Simulation summary

r²SCANh run on Ag8RhV7F48 [R-3] finished: volumetric mass density = 4.11 g cm⁻³, signed distance to the hull of all other phases (positive above) = 4 meV atom⁻¹
r2SCAN run on Hg3SeS2 [Cc] finished: volumetric mass density = 7.59 g cm⁻³, signed distance to the hull of all other phases (positive above) = 25 meV atom⁻¹, E_coh = 1.86 eV per atom, electronic density of states at the Fermi level N(EF) = 0.01 per eV per atom
r2SCAN run on Li5InSe4 [P21/m] finished: volumetric mass density = 3.76 g cm⁻³, signed distance to the hull of all other phases (positive above) = 37 meV atom⁻¹, E_coh = 3.28 eV per atom
r²SCAN+U run on CoCr4Sn3(PO4)8 [Cm] finished: volumetric mass density = 4.08 g cm⁻³, signed distance to the hull of all other phases (positive above) = 78 meV atom⁻¹, electronic density of states at the Fermi level N(EF) = 0.17 per eV per atom
r²SCAN+rVV10 run on Mg2CdSe3 [Cmc21] finished: volumetric mass density = 4.11 g cm⁻³, signed distance to the hull of all other phases (positive above) = 14 meV atom⁻¹, E_coh = 3.39 eV per atom
r2SCAN run on PdZn3 [I4/mmm] finished: volumetric mass density = 9.05 g cm⁻³, signed distance to the hull of all other phases (positive above) = -11 meV atom⁻¹, E_coh = 2.50 eV per atom, electronic density of states at the Fermi level N(EF) = 0.20 per eV per atom
r²SCAN+rVV10 run on Ca2Zn5Ge3 [Ibam] finished: volumetric mass density = 5.65 g cm⁻³, signed distance to the hull of all other phases (positive above) = 5 meV atom⁻¹, E_coh = 2.90 eV per atom, electronic density of states at the Fermi level N(EF) = 0.15 per eV per atom
r2SCAN run on La2Si3O9 [P63/m] finished: volumetric mass density = 4.16 g cm⁻³, signed distance to the hull of all other phases (positive above) = 42 meV atom⁻¹, E_coh = 6.72 eV per atom
r²SCAN+rVV10 run on Y4Te3Se4 [C2/m] finished: volumetric mass density = 5.38 g cm⁻³, signed distance to the hull of all other phases (positive above) = 11 meV atom⁻¹, E_coh = 5.08 eV per atom
r2SCAN run on U2O2Se [P-3m1] finished: volumetric mass density = 10.35 g cm⁻³, signed distance to the hull of all other phases (positive above) = -86 meV atom⁻¹, E_coh = 6.71 eV per atom, electronic density of states at the Fermi level N(EF) = 0.04 per eV per atom
r2SCAN run on MgAl2O4 spinel [Fd-3m] finished: volumetric mass density = 3.58 g cm⁻³, signed distance to the hull of all other phases (positive above) = -41 meV atom⁻¹, E_coh = 6.15 eV per atom [experiment: density = 3.58 g/cm³ (293 K), cohesive energy = 6.101 eV per atom]
r2SCAN run on KCuZrS3 [Cmcm] finished: volumetric mass density = 3.71 g cm⁻³, signed distance to the hull of all other phases (positive above) = -73 meV atom⁻¹, E_coh = 4.71 eV per atom
r2SCAN run on inverse Heusler Fe2CoAl finished: volumetric mass density = 7.04 g cm⁻³, signed distance to the hull of all other phases (positive above) = 69 meV atom⁻¹, E_coh = 4.63 eV per atom, electronic density of states at the Fermi level N(EF) = 0.80 per eV per atom
r2SCAN run on PdBe16Sn8Ge7As32 [P2] finished: volumetric mass density = 5.09 g cm⁻³, signed distance to the hull of all other phases (positive above) = 41 meV atom⁻¹, E_coh = 3.50 eV per atom, electronic density of states at the Fermi level N(EF) = 0.11 per eV per atom
r2SCAN run on CaY2S2F4 [I4/mmm] finished: volumetric mass density = 4.33 g cm⁻³, signed distance to the hull of all other phases (positive above) = 8 meV atom⁻¹, E_coh = 5.83 eV per atom
r2SCAN run on K4OI2 [I4/mmm] finished: volumetric mass density = 2.91 g cm⁻³, signed distance to the hull of all other phases (positive above) = -10 meV atom⁻¹, E_coh = 2.77 eV per atom